DFT results

Crystal; Space group; System; Theory; Remark; Result
GaB3N3As; #160; -; BEEF-vdW; -; calculated band gap 0.0 eV
ZnNiP; P4/nmm; -; r2SCAN meta-GGA; -; ρ0 × λ (∥ c) 17.16 10⁻¹⁶ Ω m²
Ba3SrCd2Sb4; Cm; -; HSE06 hybrid DFT; -; cell volume per atom 37 Å³ per atom
BeTe; P42/mnm; at 2 GPa; r2SCAN meta-GGA; -; cell volume per atom 23 Å³ per atom
Zn4HgS5; #160; -; r2SCAN meta-GGA; -; "mass per unit volume 4.987 g/cm3; mean nearest-neighbour (NN) spacing 2.347 angstrom; lattice parameter a 3.868 angstrom; cell length c 47.99 angstrom; average Zn-site bond length (4 nearest neighbors) 2.349 angstrom"
Li2BeSiTe4; #82; -; SG4; doubtful: it includes the strain energy of another functional's geometry; enthalpy of formation -0.4 eV/atom
NaO2Cl; #15; uniaxially strained by +1% along [001], zero transverse strain; r²SCAN+D3(BJ); -; calculated band gap 2.9 eV
Pb3GeSi10; R3m; on the lattice of Sn3GeSi10; GGA-PBEsol; -; DOS near EF (about ±0.4 eV) 0.158 states/eV per atom
Ti4V2CN; #164; -; r2SCAN meta-GGA; -; "lattice parameter a 2.932 angstrom; cell length c 13.97 angstrom; mass per unit volume 5.099 g/cm3; mean nearest-neighbour (NN) spacing 2.268 angstrom"
Rb2HfF4Cl2; #12; -; GGA-PBEsol; -; εs 7
In5As4Sb; #119; uniaxial strain ε = +2.4% along [001]; WC; -; "strain-induced change in total energy 2.468 meV/atom; σ_uniaxial (tensile > 0) 1.129 GPa"
Ba4InGa5Si2; #44; -; HSE06 hybrid DFT; -; calculated band gap 0.0 eV
NbFeSb; F-43m; -3% biaxial strain in the (001) plane, other dimensions held; GW (G₀W₀@HSE06); -; calculated minimum direct energy gap 0.877 eV
CaAuZn2Ge; #107; -; HSE12s; -; calculated band gap 0.0 eV
Ti4NiPd; #65; -; r2SCAN meta-GGA; without LO-TO splitting; highest Γ-point phonon frequency 322 1/cm
In3GaAsSb3; R3m; -; r2SCAN meta-GGA; -; softest optical mode frequency at q = 0 (negative if unstable) 30.07 1/cm
Ni6SbAs; #65; -; r2SCAN meta-GGA; without LO-TO splitting; highest Γ-point phonon frequency 281 1/cm
Ba2CaWO6 (barium calcium tungsten oxide); #87; -; GGA-PBEsol; -; B0 123 GPa
BaAg2Se2; #164; lattice parameters set to SrAg2Se2 values; r2SCAN meta-GGA; -; calculated band gap 1.2 eV
ScPdGa5; P4/mmm; -; r2SCAN meta-GGA; -; "mass per unit volume 6.905 g/cm3; mean nearest-neighbour (NN) spacing 2.640 angstrom; lattice parameter a 4.266 angstrom; cell length c 6.608 angstrom; average Pd-site bond length (8 nearest neighbors) 2.553 angstrom"
Cu2Al3; #164; -; DFT-LDA; doubtful: it includes the strain energy of another functional's geometry; enthalpy of formation -0.2 eV/atom
FrRbKNaOBr2; #44; -; DFT-LDA; doubtful; directionally averaged hole effective mass (harmonic mean) 1.798 m₀
Au2AgZn; #123; -; GGA-PBEsol; -; Debye characteristic temperature from elastic data 180.5 K
TaNi3; Pmmn; -; GGA-PBEsol; without LO-TO splitting; highest Γ-point phonon frequency 270 1/cm
Ba2CdIn2O6; #12; -; MACE-MPA-0 (machine-learned potential); without LO-TO splitting; highest Γ-point phonon frequency 607 1/cm
Cs2SrCdCl6; #225; -1.6% (110) biaxial strain; PBEsol+D3; -; "strain-induced change in total energy 2.814 meV/atom; direction-averaged in-plane stress σip (positive for tension) -0.930 GPa"
SrSeO4 (strontium selenate); #88; -; r2SCAN meta-GGA; without LO-TO splitting; highest Γ-point phonon frequency 872 1/cm
r-BN; R3m; -2% uniaxial strain along [11-20]; GFN1-xTB (tight binding); -; "strain-induced change in total energy 9.198 meV/atom; σ_uniaxial (tensile > 0) -16.08 GPa"
HfZrO4; P2/c; -; r2SCAN meta-GGA; without LO-TO splitting; highest Γ-point phonon frequency 805 1/cm
Mn2Fe2PdNi; #10; -; MACE-MPA-0 (machine-learned potential); -; B0 100 GPa
Rb2PdF2Br2; Pmm2; -; SevenNet-0 (machine-learned potential); -; cell volume per atom 29 Å³ per atom
BiGaAlAs3; #20; -; MACE-MPA-0 (machine-learned potential); -; softest optical mode frequency at q = 0 (negative if unstable) 28.83 1/cm